ordered Sn0.5Ge0.5 (P63mc), (11-20)-plane biaxial strain: +1.2% by DFT (PBE) → lowest optical phonon at the zone centre (negative if imaginary) 39.23 cm⁻¹
ZnHgSnTe3 (Cm) by MACE-MPA-0+D3(BJ) (machine-learned potential) → lowest optical phonon at the zone centre (negative if imaginary) 21.52 cm⁻¹
TaNbCN (P3m1) by PET-OMat-S (machine-learned potential) → lowest optical phonon at the zone centre (negative if imaginary) 155.9 cm⁻¹
FeMnPb2O6 (P4/mmm) by PET-OMat-S (machine-learned potential) → lowest optical phonon at the zone centre (negative if imaginary) -74.61 cm⁻¹
Sn3Cu5Ag7Sb (Pmm2) by SevenNet-l3i5 (machine-learned potential) → lowest optical phonon at the zone centre (negative if imaginary) 20.01 cm⁻¹
CuPt-ordered InGaAs2 (R3m) by CHGNet 0.3.0 (machine-learned potential) → lowest optical phonon at the zone centre (negative if imaginary) 33.26 cm⁻¹
ordered Si0.125Ge0.875 (P-43m), (111) plane strained biaxially by +1.6%, remaining dimensions unchanged by PET-OMAD-S (machine-learned potential) → lowest optical phonon at the zone centre (negative if imaginary) 75.81 cm⁻¹
ordered Na2MgSe0.5S1.5 (Fmm2), under uniaxial strain of +1.5% in the [010] direction by DFT (PBEsol) → lowest optical phonon at the zone centre (negative if imaginary) 99.50 cm⁻¹, mean electronic relative permittivity 3.614, long-wavelength refractive index (mean over directions) 1.901
Ge2Si (Fm-3m), on the lattice of Pt2Si by DFT (PBE) → lowest optical phonon at the zone centre (negative if imaginary) 203.1 cm⁻¹
AlScO3 (Imma) by SevenNet-0 (machine-learned potential) → lowest optical phonon at the zone centre (negative if imaginary) -88.31 cm⁻¹
BiAsSe2Te (R3m) by PBE+D3(BJ) → lowest optical phonon at the zone centre (negative if imaginary) 53.44 cm⁻¹
V2ErYO8 (I-4) by MACE-MPA-0+D3(BJ) (machine-learned potential) → lowest optical phonon at the zone centre (negative if imaginary) 120.2 cm⁻¹
NiCoPt2Si4 (Pm) by MACE-MPA-0 (machine-learned potential) → lowest optical phonon at the zone centre (negative if imaginary) 68.18 cm⁻¹
AlInMgO4 (R3m), under uniaxial strain of +2% in the [1-100] direction by DFT (PBEsol) → lowest optical phonon at the zone centre (negative if imaginary) 117.0 cm⁻¹
ordered Mg0.5Zn0.5O (R3m), (0001)-plane biaxial strain: +1.5% by MACE-MPA-0 (machine-learned potential) → lowest optical phonon at the zone centre (negative if imaginary) 119.9 cm⁻¹
Ca3SiSe (Imma) by DFT (PBEsol) → lowest optical phonon at the zone centre (negative if imaginary) -65.44 cm⁻¹
tetragonal GeO2, (001) plane strained biaxially by +2.4%, remaining dimensions unchanged by DFT (PBEsol) → lowest optical phonon at the zone centre (negative if imaginary) 164.7 cm⁻¹
tetragonal TiBaO3, at 7.5 GPa by DFT (PBE) → lowest optical phonon at the zone centre (negative if imaginary) -108.0 cm⁻¹
zinc-blende CuCl, (110)-plane biaxial strain: +0.75% by DFT (PBE) → lowest optical phonon at the zone centre (negative if imaginary) 125.0 cm⁻¹
Si3H, freestanding sheet, biaxial in-plane strain ε = +1% by DFT-LDA → lowest optical phonon at the zone centre (negative if imaginary) 68.12 cm⁻¹
Mg2BaP2 (P-3m1), (10-10)-plane biaxial strain: +2.4% by DFT (PBE) → lowest optical phonon at the zone centre (negative if imaginary) 86.54 cm⁻¹
ordered In0.5Ga0.5As0.25P0.25Sb0.5 (Pm) by PET-OMat-S+D3(BJ) (machine-learned potential) → lowest optical phonon at the zone centre (negative if imaginary) 18.32 cm⁻¹
rhombohedral Sb (R-3m), at 3 GPa by PET-OMat-S (machine-learned potential) → lowest optical phonon at the zone centre (negative if imaginary) 102.8 cm⁻¹
Mg4Cd3O7 (Imm2) by SevenNet-0 (machine-learned potential) → lowest optical phonon at the zone centre (negative if imaginary) 48.53 cm⁻¹
CuCd (Pm-3m), +0.5% biaxial strain in the (001) plane by DFT (PBEsol) → lowest optical phonon at the zone centre (negative if imaginary) 165.6 cm⁻¹
ordered Ge0.75Si0.25 (P-6m2) by GFN1-xTB (tight binding) → lowest optical phonon at the zone centre (negative if imaginary) 43.86 cm⁻¹
ZrSe2, freestanding sheet by GFN1-xTB (tight binding) → lowest optical phonon at the zone centre (negative if imaginary) 113.4 cm⁻¹
GeSi3 (Pmn21) by r2SCAN meta-GGA → lowest optical phonon at the zone centre (negative if imaginary) 102.9 cm⁻¹
α-SrSi2 by SevenNet-0 (machine-learned potential) → lowest optical phonon at the zone centre (negative if imaginary) 36.01 cm⁻¹
ordered CsSn0.5Ge0.5Br3 (P4/mmm) by PET-MAD-S 1.6 (machine-learned potential) → lowest optical phonon at the zone centre (negative if imaginary) -116.1 cm⁻¹
AuNaTe (P4/nmm) by PBE+SOC → lowest optical phonon at the zone centre (negative if imaginary) -35.49 cm⁻¹
ordered Cd0.5Mg0.5Se (P3m1) by MACE-MPA-0 (machine-learned potential) → lowest optical phonon at the zone centre (negative if imaginary) 46.82 cm⁻¹